DFT results

Q: What does HSE06-D3(BJ)//r²SCAN+rVV10 give for the reaction SiH4(g) + Cl* → SiH3* + HCl(g) (exchange with a surface group; the two bonds swap partners) at a surface Si atom on Cl-terminated Si(110) (periodic surface cell, 1.25 nm²) (remark: not checked against measurements; includes the strain of a crowded layer)?
A: The adsorption energy prior to reaction, negative for binding is -0.20 eV, the reaction energy after desorption of the gaseous product, relative to the separated reactants is 0.58 eV, the E(adsorbed products) − E(separated reactants), before desorption is 0.37 eV and the ΔE_des of the gaseous product is 0.21 eV.

Task: estimate the RPBE//r²SCAN+rVV10 result for the reaction SiH2Cl2(g) → SiH2Cl* + Cl* (dissociative adsorption) at the two atoms of one dimer (bare Ge and bare Ge) on otherwise hydrogen-covered germanium (001)-(2×1) surface (periodic surface cell, 2.56 nm²) (remark: not checked against measurements).
Answer: adsorption energy prior to reaction, negative for binding 0.22 eV and energy of the product relative to the separated reactants -0.76 eV

Q: What does r²SCAN+rVV10 give for the etch step (*N)2(*NH)SiF + CHF3(g) → (*N)2SiF2 + *NH(CHF2) (CHF3 breaking the Si-N back bond (to *NH)) on β-Si3N4(0001) with 6.0 NH2 and 6.0 NH per nm² (1.50 nm² cell) (remark: not checked against measurements)?
A: The pre-reaction adsorption energy, negative for a bound state is -0.39 eV and the E(product) − E(separated reactants) is 2.68 eV.

Q: What does r²SCAN+rVV10 give for the etch step (*Ge)SiF3 + HF(g) → *GeH + SiF4(g) (HF breaking the last Si-Ge back bond; once the site has reacted with 2 F2) on Si0.5Ge0.5(100)-(2×1) with its dimer atoms each bearing one F (four-coordinate silicon site, initial bond distances 1.56, 1.59 and 1.59 Å to fluorine and 2.36 Å to germanium, 1.22 nm² cell) (remark: not checked against measurements; one random arrangement of the alloy)?
A: The pre-reaction adsorption energy, negative for a bound state is -0.52 eV.

Task: estimate the rev-vdW-DF2//r²SCAN+rVV10 result for the etch step (*O)SiF3 + H2(g) → *OH + SiHF3(g) (H2 breaking the last Si-O back bond; once the site has reacted with 2 HF) on OH-functionalized amorphous SiO2 at 4.1 OH/nm² (Si center with bond distances of 1.56, 1.57 and 1.57 Å to F and 1.60 Å to O before reaction, 1.60 Å bond cleaved, 1.45 nm² simulation cell) (remark: not checked against measurements; one patch of a glass that a learned potential made; one site of one small amorphous model; the surface is metastable, as it has a lower form).
Answer: pre-reaction adsorption energy (negative = favorable) -0.08 eV, relative energy of the separated products (separated reactants = 0) 1.18 eV, ΔE on going from isolated reactants to isolated products at the preferred site among those tested 0.98 eV and reaction energy ΔE_r (free reactants to adsorbed products, desorption excluded) 0.79 eV

Task: estimate the RPBE//r²SCAN+rVV10 result for the reaction O-H* + GaMe3 → O-GaMe2* + CH4 (first ligand exchange) on hydroxylated rutile SnO2 (110) surface with terminal and bridging OH densities of 4.7 and 4.7 nm⁻² respectively (periodic surface cell, 1.29 nm²) (remark: not checked against measurements; sensitive to the slab's thickness).
Answer: adsorption energy prior to reaction, negative for binding 0.20 eV, reaction energy after desorption of the gaseous product, relative to the separated reactants -1.15 eV, E(adsorbed products) − E(separated reactants), before desorption -1.05 eV and ΔE_des of the gaseous product -0.10 eV

Task: estimate the rev-vdW-DF2//r²SCAN+rVV10 result for the reaction NH2(g) + H* → NH3(g) (abstraction by a radical) at a surface Si atom on H-covered (11-20) face of 4H-SiC (periodic surface cell, 1.07 nm²) (remark: not checked against measurements).
Answer: adsorption energy prior to reaction, negative for binding -0.26 eV, reaction energy after desorption of the gaseous product, relative to the separated reactants -1.05 eV, E(adsorbed products) − E(separated reactants), before desorption -1.26 eV and ΔE_des of the gaseous product 0.21 eV

Q: What does r²SCAN+rVV10 give for the etch step Cl2(g) → Cl (on 1 Hf and 1 O) + Cl (on 1 Hf) (Cl2 breaking its Cl-Cl bond) on adsorbate-free m-HfO2(-111) (1.31 nm^2 surface supercell) (remark: not checked against measurements)?
A: The pre-reaction adsorption energy, negative for a bound state is -0.76 eV and the E(product) − E(separated reactants) is -1.04 eV.